the reaction Ru(PF3)4* → Ru(PF3)3* + PF3* on Ru(0001) | r²SCAN+rVV10//rev-vdW-DF2 (remark: this method puts whole depositions too far uphill) | reaction energy (each species adsorbed separately): -1.18 eV
methylated amorphous SiO2 (a model of SiOCH), with 2.8 Si-CH3 and 1.4 OH per nm², reaction [C2H3O2]* + Ru(EtCp)(dmpd) → dmpd* + [C2H3O2]Ru(EtCp) (Ru(EtCp)(dmpd) = (2,4-dimethylpentadienyl)(ethylcyclopentadienyl)ruthenium) at a full inhibitor layer of acetic acid (bound by AcOH + OH* → C2H3O2* + H2O; 0.7 per nm²), 1.45 nm² cell | optB88-vdW//r²SCAN+rVV10 (remark: not checked against measurements; one patch of a glass that a learned potential made; the slab may have a lower form) | reaction energy (from the separated reactants to the adsorbed products): 0.20 eV | reaction energy (from the separated reactants to the separated products): 1.85 eV
elementary step Mo(OH)Cl$_{4}$* + H* → MoCl$_{4}$* + H$_{2}$O* on Mo(110) | r²SCAN+rVV10//rev-vdW-DF2 (remark: this method puts whole depositions too far uphill) | reaction energy (each species adsorbed separately): 0.47 eV